Simulation summary

With RPBE//r2SCAN+rVV10, we obtain for the reaction C2H2N3* + H2 → triazole + H* at a full inhibitor layer of 1,2,4-triazole (bound by triazole → C2H2N3* + ½ H2; 5.6 per nm²) on TiN (100), bare (1.78 nm² supercell) (remark: r2SCAN+rVV10 missed its lab check on layers' densities and losses; a higher saddle may lie on the way; the top comes before the co-reactant splits) an activation energy E<sub>a</sub> referenced to the adsorbed state of 1.40 eV and a transition-state energy relative to the separated reactants of 1.43 eV.
Calculations on the reaction Si-H* + Ru(PhEt)(Et-chd) → Si-Ru(PhEt)(Et-chd·H)* (Ru(PhEt)(Et-chd) = (1-ethyl-1,4-cyclohexadiene)(ethylbenzene)ruthenium) on α-cristobalite SiO<sub>2</sub>(101) surface with 4.9 Si-H groups per nm² (1.63 nm² supercell) with optB88-vdW//r2SCAN+rVV10 (remark: r2SCAN+rVV10 missed its lab check on barriers; a lower path may exist) yield an activation energy E<sub>a</sub> referenced to the adsorbed state of 1.58 eV and a transition-state energy relative to the separated reactants of 0.67 eV.
Calculations on the reaction C4H9S* + H* → BuSH at a full inhibitor layer of butanethiol (bound by BuSH + NH2* → C4H9S* + NH3; 3.8 per nm²) on aminated monoclinic HfO2(001), with 3.8 bridging NH2 and 3.8 bridging OH per nm² (1.06 nm² cell) with rev-vdW-DF2//r2SCAN+rVV10 (remark: r2SCAN+rVV10 missed its lab check on layers' densities and losses; a lower path may exist; the slab has a lower form) yield an energy barrier of 0.97 eV.